Calculated properties

According to RPBE//r2SCAN+rVV10, the reaction Hf(acnac)* + 3 F* → Hf vacancy + HfF3(acnac)(g) (acnac = 4-iminopent-2-en-2-olate) at a top Hf atom (originally bonded to 6 F; already out on the surface, 6.3 Å from its lattice site) on HfO2(-111) (monoclinic, fluorinated surface, 18.3 F/nm²) (in a rebuilt form of the surface, 1.31 nm² cell) (remark: not checked against measurements; the surface has many rebuilt forms, and lower ones may exist; the surface is metastable, as it has a lower form) has an etch product desorption energy of 0.09 eV. At the r2SCAN level, a sulfur-for-silicon substitution (SSi) in 4H-SiC (4H polytype, charge -2, C1 symmetry, atom: the defect's S, with 2 C as neighbours) shows a largest principal self-force constant with all other atoms frozen of 16.2 eV/Å², a self-force constant along the middle principal axis with the rest of the lattice frozen of 15.2 eV/Å² and a smallest eigenvalue of the on-site force-constant matrix with all other atoms held fixed of 13.2 eV/Å². At the collision-limit rate theory on ωB97M-V//ωB97X-D3(BJ) level, gas-phase silyl group transfer between YCl3 and SiHCl3 producing Y(SiCl3)Cl2 and HCl (remark: not checked against measurements; no saddle was found, and the real rate may be far lower; a species has a lower isomer; an atom bridges the metal and another atom in the product) shows a decadic logarithm of an upper limit on the reaction rate constant in cm³ per molecule per second at 100 °C in the high-pressure limit of -30.6, a decadic logarithm of an upper limit on the reaction rate constant in cm³ per molecule per second at 200 °C in the high-pressure limit of -26.2, a decadic logarithm of an upper limit on the reaction rate constant in cm³ per molecule per second at 300 °C in the high-pressure limit of -23.4 and a decadic logarithm of an upper limit on the reaction rate constant in cm³ per molecule per second at 400 °C in the high-pressure limit of -21.4. At the r2SCAN ΔSCF level, an O atom (of a hydroxyl; neighbours In at 2.20 Å (which has 5 O), In at 2.20 Å (6 O), Ga at 2.29 Å (5 O); H at 0.994 Å; 0.99 Å from the defect) at interstitial H (charge -1; as a hydroxyl; nearest metals In at 2.6 Å, In at 2.6 Å, Ga at 2.7 Å, Ga at 2.8 Å and Ga at 3.0 Å) in amorphous In-Ga-Zn-O (In:Ga:Zn = 1:2:1) (remark: a learned potential made the glass; metals trap two of the electrons, and in HSE06 such forms are almost never as stable as charge +1; includes a lasting rearrangement of the glass; without the cell's charged background, about 0.2 eV higher per unit of positive charge) shows an O 1s core-level binding energy shift relative to the O average in the defect-free film of 0.82 eV. According to harmonic transition-state theory on r2SCAN+rVV10//rev-vdW-DF2, the reaction SiH3CH3* → SiH2CH3* + H* on Si-terminated CoSi2(111) precovered with 1.8 PF3 per nm² (1.12 nm² cell) (remark: the same calculation in rev-vdW-DF2 missed its lab check on clean surfaces' barriers; any barrier to entering the layer is left out) has a log10 γ (reaction probability per gas-phase collision with the surface, no blocking by the layer, 300 °C) of -3.1. At the LAK on r2SCAN geometries level, bulk BAs (F-43m) in which Mg substitutes for 3.12% of the B (N_Mg = 1.1×10²¹ cm⁻³) (periodic array of neutral dopants, at the undoped r2SCAN lattice, no spin-orbit coupling) (remark: not checked against measurements) shows a depth of the Fermi level below the VBM of 0.298 eV and an E_C − E_F of 1.809 eV. According to ωB97M-V/C-PCM//B3LYP-D4, the aqueous cleavage of the Si-O bond of SiF3-OSi(OH)3 (a cluster model of SiO2) by HF (1 further explicit water, etchant at 1 mol/L, associative path) (remark: this method missed its lab check; a structure keeps a stray imaginary mode) has a free energy of intermediate 2 (an adduct) with respect to the isolated reactants at 25 °C of 30.3 kJ/mol. According to r2SCAN+rVV10, the band of the Hf-Cl stretch of Cl bonded to Hf (one mode per cell) at the reacting site after the step O-HfCl3* + H2O → O-HfCl2(OH)* + HCl (earlier: HfCl4 binds at O-H and loses Cl as HCl) on hydroxylated m-ZrO2(-111) (4.5 μ-OH per nm²) (1.3 nm² cell) (remark: such values missed their lab check in r2SCAN+rVV10; the product may have lower forms; less sure, as it couples to atoms that were held) has a harmonic frequency ω of 347 cm^-1 and a harmonic wavenumber with deuterium substituted for hydrogen of 345 cm^-1. At the r2SCAN+rVV10 level, an antimony-for-sulfur substitution (SbS) in ordered GeSe0.25S0.75 [P-1, triclinic] (an ordered alloy, on the 2i site with 3 Ge neighbours at a mean 2.44 Å) shows a Sb–Ge nearest-neighbour bond length for charge +1 of 2.68 angstrom, an off-center distance of the Sb dopant, charge state +1 of 0.43 angstrom, a Sb–Ge nearest-neighbour bond length for charge -1 of 2.67 angstrom and an off-center distance of the Sb dopant, charge state -1 of 0.22 angstrom. According to DD-RSH-CAM + a hydrogenic model with r2SCAN's band mass, an interstitial lithium atom (Li(i)) in ordered ZnSe0.25S0.75 [P-43m, cubic] (an ordered alloy) (remark: a lower state may be missing; this method missed its lab check) has an ε(0/1+) − E_v of 3.67 eV and an E_c − ε(0/1+) of 0.03 eV. At the rev-vdW-DF2 level, the band of the scissor of NH2 bonded to Hf and N (mixed with the scissor of NH2 bonded to Hf and Si; one mode per cell) at the reacting site after the step N-HfCl3* + N2H4 → N-HfCl2(NHNH2)* + HCl (earlier: HfCl4 binds at N-H and loses Cl as HCl) on β-Si3N4(0001) with NH2 and NH coverages of 6.0 and 6.0 nm⁻² (1.5 nm² cell) (remark: such values missed their lab check in r2SCAN+rVV10; the product may have lower forms) shows a harmonic frequency ω of 1573 cm^-1. According to r2SCAN, a Ga atom (bonded to 4 O; 2.90 Å from the defect) at an O vacancy (charge +2; the missing O was bonded to 2 In and 1 Zn; nearest metals In at 2.3 Å, In at 2.5 Å, Zn at 2.8 Å, Ga at 2.9 Å and Ga at 3.0 Å) in amorphous In-Ga-Zn-O (In:Ga:Zn = 2:1:3) (remark: such values missed their lab check; a learned potential made the glass) has a NQCC C_Q for Ga-71 of 12.5 MHz and an electric field gradient asymmetry parameter of 0.78.